With DFT-PBEsol, we obtain for tetragonal ZrTi2Si2 (space group P4/mbm, #127) (-1% [001] uniaxial strain) a N(E) within ~0.2 eV of EF of 0.764 states/eV per atom, a strain energy of 0.747 meV per atom and an axial stress under uniaxial loading (tensile positive) of -1.590 GPa. With TM, we obtain for tetragonal Zn5Cu (space group P4/mmm, #123) (keeping the Ag5Cu lattice) (remark: doubtful: the cell isn't fully relaxed) a N(E) within ~0.2 eV of EF of 0.359 states/eV per atom. With EV93, we obtain for tetragonal V3Ir2 (space group P4/mmm, #123) a N(E) within ~0.2 eV of EF of 0.977 states/eV per atom. Calculations on tetragonal PdNi2In (space group P4/mmm, #123) (+2% (001) biaxial strain, out-of-plane dimension fixed) with DFT-PBEsol yield a N(E) within ~0.2 eV of EF of 1.040 states/eV per atom, an average electron speed at the Fermi level of 2.400 10⁵ m/s, a DOS spin polarization near EF of -45.73 %, a largest on-site spin moment of 0.288 μB, a strain energy of 11.92 meV per atom and a mean in-plane normal stress in the tension-positive convention of 6.787 GPa. With rMS-RPBEl, we obtain for tetragonal FeCo2Cd (space group P4/mmm, #123) a N(E) within ~0.2 eV of EF of 0.514 states/eV per atom, an average electron speed at the Fermi level of 4.273 10⁵ m/s, a DOS spin polarization near EF of -47.47 % and a largest on-site spin moment of 2.900 μB. With WC, we obtain for InBi (space group P4/nmm) (+0.8% biaxial strain in the (110) plane) (remark: doubtful: the k-mesh, or the interpolation on it, may be too coarse) a N(E) within ~0.2 eV of EF of 0.266 states/eV per atom and an average electron speed at the Fermi level of 5.876 10⁵ m/s. Calculations on tetragonal Si5C3 (space group P-4m2, #115) with vdW-DF-C09 (remark: doubtful) yield a N(E) within ~0.2 eV of EF of 0.260 states/eV per atom. With LAK, we obtain for rhombohedral Zr2V3Cr (space group R-3m, #166) a N(E) within ~0.2 eV of EF of 1.164 states/eV per atom. Calculations on trigonal Y2Ni4In3 (space group P-3m1, #164) with DFT-HSE06 yield a N(E) within ~0.2 eV of EF of 0.368 states/eV per atom. With DFT-PBEsol, we obtain for monoclinic IrNi4CuAl4 (space group Cm, #8) a N(E) within ~0.2 eV of EF of 0.423 states/eV per atom. With DFT-PBEsol, we obtain for Re2GaC (space group P-6m2) a N(E) within ~0.2 eV of EF of 0.685 states/eV per atom, an average electron speed at the Fermi level of 4.279 10⁵ m/s and an energy relative to the P63/mmc phase of -156.0 meV per atom. With WC, we obtain for ZrRuSi (space group P-62m) (+3.6% shear strain between [1-100] and [0001]) a N(E) within ~0.2 eV of EF of 0.472 states/eV per atom. With optB88-vdW, we obtain for cubic Ti3Cu (space group Pm-3m, #221) a N(E) within ~0.2 eV of EF of 1.674 states/eV per atom and an average electron speed at the Fermi level of 1.714 10⁵ m/s. Calculations on rhombohedral Ta5V2 (space group R-3m, #166) with WC yield a N(E) within ~0.2 eV of EF of 1.483 states/eV per atom. With DFT-r2SCAN, we obtain for tetragonal Fe4Co3Pt (space group I4/mmm, #139) a N(E) within ~0.2 eV of EF of 0.534 states/eV per atom, a DOS spin polarization near EF of -53.56 % and a largest on-site spin moment of 3.019 μB. Calculations on cubic Ca6Sc2O (space group Fm-3m, #225) with DFT-r2SCAN yield a N(E) within ~0.2 eV of EF of 1.417 states/eV per atom, a Voigt–Reuss–Hill shear modulus of 10.36 GPa, a VRH Young's modulus of 27.85 GPa, an elastic modulus C11 of 34.09 GPa, an elastic modulus C12 of 27.61 GPa and an elastic modulus C44 of 21.37 GPa. Calculations on Sc3HfN4 (space group Cmmm) (-3% uniaxial strain along [001]) with DFT-PBEsol yield a N(E) within ~0.2 eV of EF of 0.137 states/eV per atom, a strain energy of 14.50 meV per atom and an axial stress under uniaxial loading (tensile positive) of -13.79 GPa. Calculations on Y2AuCu (space group Fm-3m) with DFT-HSE06 yield a N(E) within ~0.2 eV of EF of 0.396 states/eV per atom and an average electron speed at the Fermi level of 6.230 10⁵ m/s. Calculations on tetragonal WMn2Zn (space group P4/mmm, #123) with PBEsol+SOC yield a N(E) within ~0.2 eV of EF of 0.926 states/eV per atom, a largest on-site spin moment of 1.093 μB and a magnitude of the largest atomic orbital magnetic moment of 0.042 μB. With r²SCAN+rVV10, we obtain for trigonal YScAu2Pb2 (space group P3m1, #156) (remark: doubtful: the average over energy may be far from the value at the Fermi level itself, and can even change the other way) a N(E) within ~0.2 eV of EF of 0.236 states/eV per atom. Calculations on orthorhombic Ta2PtSi2 (space group Immm, #71) with DFT-PBEsol yield a N(E) within ~0.2 eV of EF of 0.307 states/eV per atom, a Voigt–Reuss–Hill shear modulus of 116.2 GPa, a VRH Young's modulus of 299.6 GPa, a Poisson's ratio from the Hill-averaged bulk and shear moduli of 0.288, a longitudinal wave velocity of the polycrystalline aggregate of 5.364 km s⁻¹ and a transverse wave speed cT in a polycrystalline solid of 2.924 km s⁻¹. Calculations on hexagonal TiIrGe (space group P-6m2, #187) with DFT (LDA) yield a N(E) within ~0.2 eV of EF of 0.628 states/eV per atom and an average electron speed at the Fermi level of 4.456 10⁵ m/s. With DFT-PBEsol, we obtain for hexagonal NiCrSb2 (space group P6_3/mmc, #194) (keeping the NiWSb2 lattice) a N(E) within ~0.2 eV of EF of 0.745 states/eV per atom, a DOS spin polarization near EF of -8.93 %, a Voigt–Reuss–Hill shear modulus of 39.80 GPa, a VRH Young's modulus of 100.2 GPa, an elastic modulus C11 of 100.6 GPa and an elastic modulus C12 of 44.54 GPa. With MS0, we obtain for tetragonal Ru2HfGe2 (space group I4/mmm, #139) a N(E) within ~0.2 eV of EF of 0.302 states/eV per atom.